First-principles data

| crystal | space group | method | remark | result |
|---|---|---|---|---|
| ScIrAl | Pnma | r²SCAN | - | quadrupole coupling size (Al) 5.30 MHz; highest NQR line (Al) 1.50 MHz |
| RhPd₁₄Zn | Amm2 | r²SCAN | - | plasma frequency 4.46 eV; rms Fermi velocity 3.23 ×10⁵ m/s; resistivity times mean free path 10.2 ×10⁻¹⁶ Ω m²; lowest plasma frequency 3.56 eV; highest plasma frequency 4.85 eV; resistivity times mean free path along best axis 8.70 ×10⁻¹⁶ Ω m² |
| FePd₃Cu₂ | P4/mmm | r²SCAN | - | plasma frequency 4.97 eV; rms Fermi velocity 5.50 ×10⁵ m/s; resistivity times mean free path 14.2 ×10⁻¹⁶ Ω m²; lowest plasma frequency 4.94 eV; highest plasma frequency 5.03 eV; resistivity times mean free path along best axis 13.3 ×10⁻¹⁶ Ω m² |
| Tl2PaI2Cl4 | C2/m | r2SCAN+rVV10 shifted to the HSE06 gap | - | onset of direct absorption at 1 per μm 4.17 eV; calculated onset above band gap 1.09 eV; onset of direct absorption at 10 per μm 5.32 eV; direct absorption at 589 nm 0.00 per μm; efficiency of an ideal solar cell 0.5 μm thick by direct absorption 0.6 % |
| Ni₃CuGa₂ | P3̄m1 | r²SCAN | - | colour CIELAB (L*) 77; colour CIELAB (a*) 0.00; colour CIELAB (b*) 12; colour CIELAB (C*) 12 |
| MnPd₂Cu | I4/mmm | r²SCAN | - | resistivity times mean free path along worst axis 13.4 ×10⁻¹⁶ Ω m² |
| Zr3Ga5 | Cmcm | r²SCAN | - | elastic constant (C11) 207 GPa; elastic constant (C12) 63.3 GPa; elastic constant (C13) 85.7 GPa; elastic constant (C22) 218 GPa; elastic constant (C23) 71.1 GPa; elastic constant (C33) 214 GPa |
| MnCu₅Au₂ | I4/mmm | r²SCAN | - | calculated band gap with spin-orbit coupling 0.00 eV |
| MnCoRuZn | F4̄3m | r²SCAN | - | mean Bader basin volume (Mn) 10.5 Å³; mean Bader basin volume (Co) 12.1 Å³; mean Bader basin volume (Ru) 16.8 Å³; mean Bader basin volume (Zn) 11.0 Å³ |
| Y₂TaRu₃ | Cmmm | r²SCAN | - | colour CIELAB (L*) 75; colour CIELAB (a*) 2; colour CIELAB (b*) 2; colour CIELAB (C*) 3 |
| ZrF₄ (zirconium tetrafluoride) | P2₁/c | r²SCAN | - | nearest neighbours (Zr–F) 2.04 Å |
| L10 MnPd | - | r²SCAN | - | energy of formation -0.55 eV per atom |
| Ti₄Ni₃Pd | R3̄m | r²SCAN | - | magnetisation 0.25 T; spin polarisation at Fermi level 29 % |
| Na₂BeSiSe₄ | I4̄ | r²SCAN | - | mean electron mass 0.55 electron masses |
| SrHfSiO₅ | C2/c | r²SCAN | - | electron density of states mass 0.82 m_e; effective density of conduction states at 300 K 1.8e+19 per cm³; distance to the next conduction band 0.33 eV; hole mass 1.4 m_e; hole density of states mass 8.0 m_e; effective density of valence states at 300 K 5.7e+20 per cm³ |
| ScMg15 | P-6m2 | r²SCAN | - | shear modulus 23.0 GPa; Young's modulus 58.1 GPa; Poisson ratio 0.26; density 1.87 g/cm³; hydrostatic bulk modulus 41.0 GPa; universal anisotropy index 0.38 |
| Li₄TbDy₃Te₈ | R3̄m | HSE | 4f levels left out | calculated band gap with spin-orbit coupling 1.23 eV |
| Zr₂IrZn | P2₁/m | r²SCAN | - | colour CIELAB (L*) 77; colour CIELAB (a*) 3; colour CIELAB (b*) 6; colour CIELAB (C*) 7 |
| TlBaVF₆ | P3m1 | r2SCAN+U | - | field gradient Vzz (V) 9.23 ×10²¹ V/m²; field gradient's asymmetry (V) 0.00; quadrupole coupling size (V) 11.6 MHz; highest NQR line (V) 2.49 MHz |
| CaZn₃Si | Imma | r²SCAN | - | absorption of a small sphere in water (400 to 700 nm) 11 μm²/μm³; absorption of a small sphere in water (700 to 1350 nm) 7.1 μm²/μm³ |
| SrLu2O4 | Fd-3m | r²SCAN | - | electron density of states mass 0.41 m_e; effective density of conduction states at 300 K 6.6e+18 per cm³; distance to the next conduction band 0.83 eV; hole mass 2.2 m_e; hole density of states mass 8.9 m_e; effective density of valence states at 300 K 6.7e+20 per cm³ |
| Ta₃Rh₃Pd₂ | Pmmm | r²SCAN | - | resistivity times mean free path along worst axis 17.8 ×10⁻¹⁶ Ω m² |
| Sn₃As₂Te₆ | P3̄ | r2SCAN+rVV10 | - | interband ε2 (3 eV) 20; interband ε2 (5 eV) 7.3 |
| IrPSe | Pbca | r²SCAN | - | volume 16.9 Å³ per atom |